- initially clean, unterminated 4H-SiC(11-20) after adsorbing 14.9 nm⁻² of F, cell area 1.07 nm²: r2SCAN+rVV10 (remark: a rebuilt layer, which a real surface needn't reach; from a provisional projection) F-Si ICOHP (avg.), added F attached to 1 Si -8.91 eV, mean F-Si bond order (ICOBI) for added F bonded to 1 Si 0.67